Simulation summary

crystal & case & functional & remark & result \\
\hline
amorphous InGaZnO_x (In/Ga/Zn molar ratio 4/2/3) & O atom (of a hydroxyl; neighbours In at 2.14 Å (which has 6 O), In at 2.20 Å (6 O); H at 0.983 Å; 0.98 Å from the defect) at interstitial H (charge -1; as a hydroxyl; nearest metals Zn at 2.5 Å, In at 2.5 Å, In at 2.5 Å, In at 2.7 Å and Zn at 2.9 Å) & LAK on r²SCAN geometries & such values missed their lab check; a learned potential made the glass; it may ionize in a larger cell; metals trap two of the electrons, and in HSE06 such forms are almost never as stable as charge +1; the sign means little, as η is near 1 & quadrupole coupling C_Q of ¹⁷O 6.04 MHz; field-gradient asymmetry η 0.92 \\
W (110), bare & bis(tert-butylimido)bis(dimethylamido)molybdenum adsorbed on a full inhibitor layer of acetylacetone (enol) (bound by Hacac → C5H7O2* + ½ H2; 2.7 per nm²), 1.48 nm² cell & transition-state theory on rev-vdW-DF2//r²SCAN+rVV10 & not checked against measurements; with estimated vibrations & log10 of the rate constant of molecular desorption in s⁻¹ (150 °C) 12.4 \\
polar orthorhombic (Pca21) HfO2 with Gd on 3.12% of the cation sites and Ta on 3.12% of the cation sites & stress-free, one quasi-random Hf30GdTaO64 cell, uniform polarization reversal through the tetragonal structure & r²SCAN & the same calculation in r2SCAN+rVV10 missed its lab check; real films switch at far lower fields & intrinsic coercive field from the path's steepest slope (forward) 19.9 MV/cm; intrinsic coercive field from the path's steepest slope (backward) 16.2 MV/cm \\
wurtzite AlN in which Mg replaces 8.33% of the cations and O replaces 8.33% of the anions & stress-free, one quasi-random Al44Mg4N44O4 cell & GGA-PBEsol & - & static permittivity perpendicular to c (at fixed strain) 8.15; static permittivity along c (at fixed strain) 9.92 \\
adsorbate-free cubic-phase TaN(100) with structural distortion & C atom (in C3H9Si; bonded to 3 H and Si; one of 3 alike) of reacted SiHMe3 (split into C3H9Si (on N) and H (on Ta)), coverage 0.65 per nm² & PBEsol ΔSCF on r²SCAN+rVV10 geometries & not checked against measurements; the thin slab distorts; the surface is metastable, as it has a lower form; the slab is probably too thin, so it may be 0.4 eV off; other products may be lower & core-level C 1s binding-energy shift (relative to C bonded to 3 H and Si in gaseous SiHMe3, after adding the adsorbate-free surface's work function) -1.59 eV \\
free-standing (101) slab of polar orthorhombic (Pca21) Hf$_{0.5}$Zr$_{0.5}$O$_2$ with 8 cation layers & polar axis c, Hf and Zr in alternate planes, with 1 × (O replaced by 2 F) on each face per 37 Å² cell & r²SCAN+rVV10 & not checked against measurements; includes the effect of the field from its faces' net charge; it may have no barrier to the lower form; only metastable & excess energy per surface area (mean of both faces, relative to the crystal and free HF and H2O at 0 K) 0.756 J/m²; energy relative to the bulk monoclinic (P21/c) phase and free HF and H2O at 0 K 255.8 meV per cation; energy change from the bare film (per O replaced by 2 F, taking up HF and giving off H2O, negative if favorable) -3.333 eV; energy above the lowest structure found for this film 30 meV per cation \\
thermal ALD of Ni2Si on Ni-terminated δ-Ni2Si(100) (axes b < a < c) from Ni(dmap)2, then SiHCl3, then H2 & doses: 10 Pa for 2 s then 100 Pa for 10 s then 100 Pa for 10 s, with 5 s purges, dmap: 1-dimethylamino-2-propoxide & a mean-field microkinetic model on optB88-vdW//rev-vdW-DF2 (worse than guessing on published processes) & this model missed its lab check; growth from the precursor alone may be false; the model has no sink for the precursor's carbon, so any that stays limits growth; some by-products' volatility is assumed; self-limited growth & net Ni growth per cycle (200 °C) 7.6 atoms/nm²; net Si growth per cycle (200 °C) 3.8 atoms/nm² \\
F_O defect in a-Ga-Zn-O (Ga/Zn = 1/5) & at an O site originally bonded to Ga at 1.81 Å, Zn at 1.86 Å, Zn at 1.92 Å & DD-PBE0 & a learned potential made the glass; not checked against measurements; one site in one model & reaction energy of filling the O vacancy (negative if favourable) (from ½F2, charge 0 when empty and +1 when filled, Fermi level at the conduction band minimum) -3.71 eV; reaction energy of filling the O vacancy (negative if favourable) (from ½F2, charge +2 when empty and +1 when filled, Fermi level at the conduction band minimum) -4.64 eV \\
interstitial H in amorphous In-Ga-O with an In/Ga atomic ratio of 2/1 & 180-atom sample no. 3, Fermi level at the conduction band minimum, against ½H2 & HISS & a learned potential made the glass; not checked against measurements & formation energy at the most stable site (charge +1) -1.15 eV; formation energy at the most stable site (charge -1, counting only the hydride at -1) 0.63 eV \\
HBr adsorbed on bare rutile-phase TiO$_2$(110) & coverage 0.87 per nm², reacted: split into Br (on Ti) and H (on O), 1 Br-H bond opened & HSE06-D3//r²SCAN+rVV10 & not checked against measurements; depends on the slab's thickness & reactive adsorption energy from the gas (negative if exothermic) -1.72 eV \\
O_i in a-InGaZnO$_4$ (quench rate 270 K/ps) & at a site where it rests at charge 0 as a peroxide ion, with O bonded to Zn at 2.00 Å, In at 2.07 Å, Ga at 2.30 Å, and O bonded to Ga at 1.95 Å, In at 2.31 Å, In at 2.56 Å & HSE06 (relaxed in HSE06) & a learned potential made the glass; not checked against measurements, and a related check on crystals missed; the RPA puts such levels lower in energy; one site in one model; includes a lasting rearrangement of the glass & transition level below conduction band (0/-2) 1.06 eV \\
a-SiO$_2$ functionalized with OH at 4.1 groups/nm² & C atom (in C2H5S; bonded to 3 H and C) of the adsorbed product of the step OH* + EtSH → SEt* + H2O, coverage 0.69 per nm² & r²SCAN ΔSCF on r²SCAN+rVV10 geometries & not checked against measurements; one small patch, and a learned potential made the glass; the surface is metastable, as it has a lower form; the product may have lower forms & core-level C 1s binding-energy shift (relative to C bonded to 3 H and C in gaseous EtSH) -0.50 eV; initial-state part of the C 1s shift (relative to C bonded to 3 H and C in gaseous EtSH) 0.29 eV; final-state (screening) part of the C 1s shift (relative to C bonded to 3 H and C in gaseous EtSH) -0.79 eV \\